First-principles data

[r2SCAN] Rh₃Ge₂ in P3̄m1, trigonal: mean atoms-in-molecules (AIM) basin volume for Rh = 16.8 Å3, mean atoms-in-molecules (AIM) basin volume for Ge = 12.3 Å3
[r2SCAN] Al₂₀V₂Lu in Fd3̄m, cubic: mean atoms-in-molecules (AIM) basin volume for Lu = 15.5 Å3, mean atoms-in-molecules (AIM) basin volume for V = 15.2 Å3, mean atoms-in-molecules (AIM) basin volume for Al = 16.2 Å3
[r2SCAN] OsPa₂Si₂ in Immm, orthorhombic: mean atoms-in-molecules (AIM) basin volume for Pa = 20.7 Å3, mean atoms-in-molecules (AIM) basin volume for Os = 21.4 Å3, mean atoms-in-molecules (AIM) basin volume for Si = 15.6 Å3
[r²SCAN+rVV10] KGePo3 in P-1: mean atoms-in-molecules (AIM) basin volume for K = 23.9 Å3, mean atoms-in-molecules (AIM) basin volume for Ge = 22.7 Å3, mean atoms-in-molecules (AIM) basin volume for Po = 47.1 Å3